Simulation summary

SrIrAl6 (P4/mmm)
functional: r2SCAN meta-GGA
wavelength of the dip in R(λ): 580 nm
reflectance R(λ_dip): 45 %

SrNi2Si2N (I4/mmm)
functional: r2SCAN meta-GGA
wavelength of the dip in R(λ): 440 nm
reflectance R(λ_dip): 29 %

SrNiIrB2 (I-4m2)
functional: r2SCAN meta-GGA
wavelength of the dip in R(λ): 440 nm
reflectance R(λ_dip): 34 %

SrRhN (P42/mmc)
functional: r2SCAN meta-GGA
wavelength of the dip in R(λ): 520 nm
reflectance R(λ_dip): 33 %

CaPt3Ga2 (P6/mmm)
functional: r2SCAN meta-GGA
wavelength of the dip in R(λ): 560 nm
reflectance R(λ_dip): 62 %

Sc2Pd3Au2 (C2/m)
functional: r2SCAN meta-GGA
wavelength of the dip in R(λ): 470 nm
reflectance R(λ_dip): 45 %

Mg3RhZn (Pmmn)
functional: r2SCAN meta-GGA
wavelength of the dip in R(λ): 430 nm
reflectance R(λ_dip): 54 %

MgTiRhZn (F-43m)
functional: r2SCAN meta-GGA
wavelength of the dip in R(λ): 390 nm
reflectance R(λ_dip): 43 %

SrPdTl2 (Cmcm)
functional: r2SCAN meta-GGA
wavelength of the dip in R(λ): 460 nm
reflectance R(λ_dip): 52 %

Th6AsSe2S3 (C2/m)
functional: r2SCAN meta-GGA
wavelength of the dip in R(λ): 420 nm
reflectance R(λ_dip): 15 %

Sr2RhCu3Sb4 (P-4m2)
functional: r2SCAN meta-GGA
wavelength of the dip in R(λ): 530 nm
reflectance R(λ_dip): 38 %

Y2NiZnSi2 (Pmm2)
functional: r2SCAN meta-GGA
wavelength of the dip in R(λ): 470 nm
reflectance R(λ_dip): 24 %